m-HfO$_{2}$, F interstitial complexed with Nb substituting for Hf, charge +1, spin 1/2, about C1 symmetry, nucleus: O with 3 Hf at 2.06 to 2.15 Å and 1 O at 2.23 Å, 2.23 Å from the atom with the most spin by hybrid DFT (HSE06) -> ¹⁷O Fermi contact term -50.5 MHz, anisotropic ¹⁷O hyperfine coupling constant b (A∥ = a + 2b) -31.7 MHz, ¹⁷O quadrupole coupling constant -2.55 MHz, electric field gradient asymmetry parameter 0.76, atomic spin population (Voronoi partitioning) 0.186 electrons, spin-up minus spin-down s occupation in the atom's PAW sphere 0.007 electrons